First-principles data

compound, symmetry, functional, remark, result
W-Co compound W₂Co, I4/mcm, HSE06, -, density of states within about 0.2 eV of the Fermi energy 0.600 states/eV per atom
ZrS2Br2, C2/m, LDA, -, calculated E_gap 1.31 eV
Mg2NbN3, C2/m, r2SCAN, -, mean nearest-neighbour (NN) distance of niobium for a coordination number of 6 2.111 angstrom
La3O4Br, P4/mmm, r2SCAN, without LO-TO splitting, maximum zone-center phonon frequency (no LO-TO splitting) 521 cm^-1